Simulation summary

- orthorhombic Al5Ni3Zr2 (Cmc2_1), (100) slab, slab: large: RPBE RPBE-calculated adsorption energy E_ads for CO -1.847 eV
- tetragonal Mo4Ta3Ti2 (I4/mmm), (110) slab, slab: large: RPBE RPBE-calculated adsorption energy E_ads for CO -2.36 eV
- tetragonal Sn2ZnHgSb4 (I-4): RPBE (remark: relaxed again to a volume 10% larger than its try's) RPBE-calculated adsorption energy E_ads for CO -0.07 eV
- orthorhombic Cu2LaSb2 (Cmcm): RPBE RPBE-calculated adsorption energy E_ads for CO -0.67 eV, RPBE adsorption energy difference ΔE_H − ΔE_CO 0.38 eV
- Nb2Ni3Si (P63/mmc), (11-22) surface: RPBE RPBE-calculated adsorption energy E_ads for CO -1.88 eV
- β-Nb2N (P-31m), (0001) slab: RPBE RPBE-calculated adsorption energy E_ads for CO -2.32 eV
- MgRuGe (P4/nmm), (001) surface, slab: large: RPBE RPBE-calculated adsorption energy E_ads for CO -0.53 eV